amorphous InGaZnO4 generated with a cooling rate of 270 K/ps, In atom (bonded to 6 O; 3.76 Å from the defect) (the higher in shift of 2 such) at an O vacancy with one H 4.6 Å away (charge +1; as H on metal; the missing O was bonded to 1 In and 3 Zn; the metals nearest to the vacant site are Zn at 1.9 Å, Zn at 2.3 Å, In at 2.6 Å, Zn at 2.9 Å and Ga at 3.2 Å)
functional: DFT (r2SCAN)
remark: not checked against measurements; a learned potential made the glass; includes a lasting rearrangement of the glass; without the cell's charged background, about 0.2 eV higher per unit of positive charge; with the core hole its sign may differ
initial-state ΔBE(In 1s) vs. the In mean in the defect-free film: -0.09 eV
change in the atom's initial-state In 1s binding energy on introducing the defect: 0.24 eV

amorphous In-Ga-Zn oxide (In:Ga:Zn = 3:1:1), In atom (with a share of the trapped electrons; neighbours O at 2.08, 2.14, 2.23 and 2.28 Å; nearest metal In at 2.76 Å; 2.11 Å from the defect) at an O vacancy with one H 3.6 Å away (charge -1; as H on metal; the missing O was bonded to 2 In and 1 Zn; the metals nearest to the vacant site are In at 1.6 Å, In at 2.1 Å, In at 2.2 Å, Zn at 2.6 Å and Zn at 3.1 Å)
functional: DFT (r2SCAN)
remark: not checked against measurements; a learned potential made the glass; it may ionize in a larger cell; metals trap two of the electrons, and in HSE06 such forms are almost never as stable as charge +1; without the cell's charged background, about 0.2 eV higher per unit of positive charge; with the core hole its sign may differ
initial-state ΔBE(In 1s) vs. the In mean in the defect-free film: 0.22 eV
change in the atom's initial-state In 1s binding energy on introducing the defect: 0.11 eV

In-Ga-Zn oxide (amorphous, 3:2:1 metal atomic ratio), In atom (bonded to 6 O; 3.25 Å from the defect) at interstitial H (charge -1; as a hydroxyl; nearest metals Ga at 2.3 Å, Ga at 2.5 Å, In at 2.6 Å, In at 3.1 Å and In at 3.2 Å)
functional: DFT (r2SCAN)
remark: not checked against measurements; a learned potential made the glass; metals trap two of the electrons, and in HSE06 such forms are almost never as stable as charge +1; includes a lasting rearrangement of the glass; without the cell's charged background, about 0.2 eV higher per unit of positive charge; with the core hole its sign may differ
initial-state ΔBE(In 1s) vs. the In mean in the defect-free film: 0.08 eV
change in the atom's initial-state In 1s binding energy on introducing the defect: -0.02 eV

amorphous In-Zn oxide (In:Zn = 5:1), In atom (bonded to 6 O; 3.92 Å from the defect) at an O vacancy (charge 0; the missing O was bonded to 3 In; nearest metals In at 1.7 Å, In at 1.8 Å, In at 2.1 Å, In at 3.5 Å and In at 3.8 Å)
functional: DFT (r2SCAN)
remark: not checked against measurements; a learned potential made the glass; it may ionize in a larger cell; with the core hole its sign may differ
initial-state ΔBE(In 1s) vs. the In mean in the defect-free film: -0.19 eV
change in the atom's initial-state In 1s binding energy on introducing the defect: -0.08 eV

amorphous In-Zn oxide (In:Zn = 1:3), In atom (bonded to 5 O; to 6 O without the defect; 2.12 Å from the defect) at an O vacancy with one H 2.5 Å away (charge -1; as H on metal; the missing O was bonded to 1 In and 3 Zn; the metals nearest to the vacant site are Zn at 1.5 Å, Zn at 1.7 Å, In at 2.1 Å, Zn at 2.1 Å and Zn at 3.1 Å)
functional: DFT (r2SCAN)
remark: not checked against measurements; a learned potential made the glass; it may ionize in a larger cell; metals trap two of the electrons, and in HSE06 such forms are almost never as stable as charge +1; without the cell's charged background, about 0.2 eV higher per unit of positive charge; with the core hole its sign may differ
initial-state ΔBE(In 1s) vs. the In mean in the defect-free film: 0.29 eV
change in the atom's initial-state In 1s binding energy on introducing the defect: 0.28 eV

a-InZnO (In:Zn = 1:2), In atom (bonded to 7 O; to 6 O without the defect; 2.68 Å from the defect) at interstitial H (charge -1; as a hydroxyl; nearest metals Zn at 2.2 Å, Zn at 2.4 Å, Zn at 2.5 Å, In at 2.7 Å and In at 2.7 Å)
functional: DFT (r2SCAN)
remark: not checked against measurements; a learned potential made the glass; metals trap two of the electrons, and in HSE06 such forms are almost never as stable as charge +1; includes a lasting rearrangement of the glass; without the cell's charged background, about 0.2 eV higher per unit of positive charge; with the core hole its sign may differ
initial-state ΔBE(In 1s) vs. the In mean in the defect-free film: 0.06 eV
change in the atom's initial-state In 1s binding energy on introducing the defect: 0.31 eV

glassy In2O3, In atom (neighbours O at 2.07, 2.18, 2.18, 2.29 and 2.31 Å; H at 1.91 Å; nearest metal In at 3.16 Å; 1.91 Å from the defect) at an O vacancy holding two H (charge 0; as two H on metals; the missing O was bonded to 4 In; nearest metals In at 2.1 Å, In at 2.2 Å, In at 2.4 Å, In at 2.9 Å and In at 3.9 Å)
functional: DFT (r2SCAN)
remark: not checked against measurements; a learned potential made the glass; with the core hole its sign may differ
initial-state ΔBE(In 1s) vs. the In mean in the defect-free film: 0.02 eV
change in the atom's initial-state In 1s binding energy on introducing the defect: -0.25 eV

amorphous In-Ga oxide (In:Ga = 3:1), In atom (bonded to 5 O; 3.41 Å from the defect) at an O vacancy (charge 0; the missing O was bonded to 2 In and 1 Ga; nearest metals In at 1.9 Å, In at 2.1 Å, Ga at 2.1 Å, In at 3.4 Å and In at 3.5 Å)
functional: DFT (r2SCAN)
remark: not checked against measurements; a learned potential made the glass; it may ionize in a larger cell; with the core hole its sign may differ
initial-state ΔBE(In 1s) vs. the In mean in the defect-free film: 0.10 eV
change in the atom's initial-state In 1s binding energy on introducing the defect: 0.05 eV

amorphous In-Ga-Zn oxide (In:Ga:Zn = 2:1:3), In atom (bonded to 6 O; to 5 O without the defect; 3.62 Å from the defect) at interstitial H (charge -1; as H on metal; nearest metals Zn at 1.7 Å, In at 1.9 Å, Zn at 2.9 Å, Zn at 3.4 Å and Ga at 3.5 Å)
functional: DFT (r2SCAN)
remark: not checked against measurements; a learned potential made the glass; usually not the lowest form at this charge; includes a lasting rearrangement of the glass; without the cell's charged background, about 0.2 eV higher per unit of positive charge; with the core hole its sign may differ
initial-state ΔBE(In 1s) vs. the In mean in the defect-free film: -0.02 eV
change in the atom's initial-state In 1s binding energy on introducing the defect: -0.34 eV

a-InGaO (In:Ga = 1:1), In atom (bonded to 5 O; 3.43 Å from the defect) at an O vacancy (charge 0; the missing O was bonded to 1 In and 2 Ga; nearest metals Ga at 1.5 Å, In at 1.6 Å, Ga at 2.6 Å, Ga at 3.3 Å and In at 3.4 Å)
functional: DFT (r2SCAN)
remark: not checked against measurements; a learned potential made the glass; with the core hole its sign may differ
initial-state ΔBE(In 1s) vs. the In mean in the defect-free film: -0.08 eV
change in the atom's initial-state In 1s binding energy on introducing the defect: -0.01 eV

In-Ga-Zn oxide (amorphous, 1:1:2 metal atomic ratio), In atom (bonded to 5 O; 3.17 Å from the defect) at an O vacancy with one H 2.1 Å away (charge -1; as H on metal; the missing O was bonded to 2 Ga and 1 Zn; the metals nearest to the vacant site are Ga at 1.4 Å, Ga at 1.4 Å, Zn at 2.1 Å, In at 3.1 Å and Zn at 3.1 Å)
functional: DFT (r2SCAN)
remark: not checked against measurements; a learned potential made the glass; metals trap two of the electrons, and in HSE06 such forms are almost never as stable as charge +1; without the cell's charged background, about 0.2 eV higher per unit of positive charge; with the core hole its sign may differ
initial-state ΔBE(In 1s) vs. the In mean in the defect-free film: 0.12 eV
change in the atom's initial-state In 1s binding energy on introducing the defect: -0.03 eV

In-Ga-Zn oxide (amorphous, 4:1:1 metal atomic ratio), In atom (with a share of the trapped electrons; neighbours O at 2.16, 2.18, 2.19 and 2.27 Å; nearest metal In at 2.83 Å; 2.3 Å from the defect) at an O vacancy holding one H (charge -1; as H on metal; the missing O was bonded to 3 In and 1 Zn; nearest metals In at 1.9 Å, Zn at 2.2 Å, In at 2.3 Å, In at 2.5 Å and Ga at 3.2 Å)
functional: DFT (r2SCAN)
remark: not checked against measurements; a learned potential made the glass; it may ionize in a larger cell; metals trap two of the electrons, and in HSE06 such forms are almost never as stable as charge +1; without the cell's charged background, about 0.2 eV higher per unit of positive charge; with the core hole its sign may differ
initial-state ΔBE(In 1s) vs. the In mean in the defect-free film: 0.02 eV
change in the atom's initial-state In 1s binding energy on introducing the defect: -0.23 eV